Simulation summary

Calculations on the band of the Ge-H stretch of GeH2 bonded to two Si (the lower in wavenumber of 2 such; one mode per cell) at the reacting site before the step H* + H* → H2(g) (with both atoms from the first of two neighbouring top atoms that aren't dimerised (SiH-H and GeH-H); each site atom also has an outer H) on Si(001)-(2×1) surface covered with adsorbed hydrogen (slab model with a cell area of 2.4 nm²) with rev-vdW-DF2 (remark: not checked against measurements) yield a surface-normal component of the infrared intensity per cell of 8.5 km/mol.
Calculations on the band of the rock of CH3 bonded to Si (mixed with the symmetric Si-O stretch of O bonded to two Si; the 2nd highest in wavenumber of 3 such; 2 modes per cell) at the reacting site after the step O-H* + O-SiMe2(NMe2)* → (O)2SiMe2* + HNMe2 (earlier: SiMe2(NMe2)2 binds at O-H and loses NMe2 as HNMe2) on OH-terminated amorphous SiO2 (4.1 OH nm⁻²) (slab model with a cell area of 1.5 nm²) with r2SCAN+rVV10 (remark: not checked against measurements; one small patch, and a learned potential made the glass; the product may have lower forms) yield a surface-normal component of the infrared intensity per cell of 0.0 km/mol.